Ba3Y2O5Cl2 (space group I4/mmm) | HSE06 | calculated band gap 5.18 eV
MnTe2O7 (space group P-3), (0001) surface | r2SCAN+U+rVV10 | semilocal ionisation energy 5.13 eV | semilocal electron affinity 3.46 eV
HfGe (space group Fm-3m), Ga as a dilute alloying solute | r2SCAN | heat of solution of Ga 0.77 eV | heat of solution of Ga at saturation 1.07 eV | change of volume by one atom of Ga -0.5 Å³ | excess of the heat at saturation over that from the element 0.29 eV
BiSr2 (space group I4/mmm) | r2SCAN | formation energy -0.94 eV per atom
Sn5Ni6Zr5 (space group I-4m2), (001) surface, spin polarization neglected | r2SCAN | surface energy 1.74 J/m²
AlLiTe2 (space group Pna21) | r2SCAN+rVV10 | formation energy -0.82 eV per atom
Ce2Ac2O7 (space group Fd-3m) | r2SCAN+rVV10 | bulk modulus 139 GPa
In4Hf8N5 (space group R-3m) | r2SCAN | magnetic moment 0.00 μB per atom
In3Y6O2 (space group I4/mmm) | r2SCAN+rVV10 | shear modulus 34 GPa | Young's modulus 88 GPa
HfSrSiO5 (space group C2/c) | HSE06 | magnetic moment 0.00 μB per atom
Al4BeGeN6 (space group P21) | HSEsol | volume 9.8 Å³ per atom
Tl3PO4 (space group P63) | r2SCAN+rVV10 | density 7.90 g/cm³ | energy above competing phases -184 meV/atom | cohesive energy 4.45 eV/atom
BeZnS2 (space group F-43m), element: S | GIPAW in r2SCAN-L, on the structure from r2SCAN | mean shift of ³³S -236 ppm | largest span of ³³S's shielding 53 ppm
Ba3Sc4O9 (space group R-3m) | HSE06 | calculated band gap 4.98 eV
GaAu2Ge3As (space group Pmma) | r2SCAN | formation energy -0.04 eV per atom
Ga2Ti4N3 (space group P-3m1) | r2SCAN | density 5.78 g/cm³ | energy above competing phases 52 meV/atom | cohesive energy 5.73 eV/atom | states at Fermi level 0.46 per eV per atom
In2PtTe2Se2 (space group P3m1) | r2SCAN+rVV10 | formation energy -0.54 eV per atom
Ta2Zr5Mg2N10 (space group R-3m) | r2SCAN | calculated band gap 0.00 eV
CrLaB4 (space group Pbam) | r2SCAN | bulk modulus 178 GPa
NaYMgMoO6 (space group Pc) | r2SCAN | formation energy -2.77 eV per atom
Al2Ni3Te2 (space group R-3m), (0001) surface, spin polarization neglected | PBEsol | surface energy 0.11 J/m²
TaCoTe2 (space group Pmna) | r2SCAN+rVV10 | density 9.11 g/cm³ | energy above competing phases 90 meV/atom | cohesive energy 4.88 eV/atom | states at Fermi level 0.53 per eV per atom
Rh2GaAs (space group Pmn21) | r2SCAN+rVV10 | density 9.74 g/cm³ | energy above competing phases 68 meV/atom | cohesive energy 5.01 eV/atom | states at Fermi level 0.33 per eV per atom
MgCu2GeSe4 (space group Pmn21) | r2SCAN+rVV10 | shear modulus 24 GPa | Young's modulus 64 GPa
B10O9N4 (space group P-62m) | r2SCAN | electronic permittivity by r2SCAN 2.48
MgLi2Se2 (space group P42/nmc), (114) surface | r2SCAN+rVV10 | surface energy 0.54 J/m²
Hf2MgSrS6 (space group C2/m) | r2SCAN | shear modulus 28 GPa | Young's modulus 69 GPa
gamma-InSe, (0001) surface | r2SCAN | surface energy 0.03 J/m²
Nb2CaO6 (space group Pbcn), hydrogen interstitial (H_i) | the study of a defect (r2SCAN, against HSE06's band edges) | defect's formation energy in mid-gap, under the growth that favours it 0.22 eV
MgNiP2S6 (space group P21), (031) surface | r2SCAN+rVV10 | surface energy 0.43 J/m²
Ta2Si3As (space group P4/nmm), (001) surface | r2SCAN | adsorption energy of H by r2SCAN -0.03 eV | adsorption energy of S by r2SCAN 0.33 eV | adsorption energy of H less that of S by r2SCAN -0.36 eV
BiRh4Te7 (space group R3) | r2SCAN | volume 23.0 Å³ per atom